DFT results

PET-OMAD-S (machine-learned potential) gives cesium zirconium iodide (Fm-3m) an atomic volume of 42 Å3/atom.
DFT-r2SCAN predicts that AlB2-type ZrB2 (P6/mmm) (-0.5% biaxial strain in the (10-10) plane) has a c-axis lattice parameter of 3.535 Å, a calculated density of 6.125 g/cc, an average nearest-neighbor distance of 2.061 Å, a d_min(Zr–first shell) of 2.539 Å, a largest Zr–ligand distance in the first coordination shell of 2.544 Å and a strain perpendicular to the (10-10) plane of 0.149 %. As measured, unstrained ZrB2 (C32 (AlB2 type), P6/mmm) has a = 3.169, c = 3.531 Å. As measured, unstrained ZrB2 (hexagonal, hP3, P6/mmm) has a density of 6.1 g/cm³.